pristine Cu(111), P atom (bonded to O and 3 Cl) of intact adsorbed POCl3, surface concentration Γ = 1.14 nm⁻² by r2SCAN+rVV10 (remark: at best metastable, as a reacted form is lower) -> r(P-O) 1.47 Å, minimum bond distance r_min(P–Cl) 1.99 Å, largest bond length d(P–Cl) 2.00 Å, height h above the top non-H atom of the adsorbate-free slab 3.3 Å